Formula	Space group	System	Theory	Electron affinity [eV]
ordered Ga0.2Al0.8N	Immm, orthorhombic	(001) face, thickness t = 14.4 Å	LAK	3.1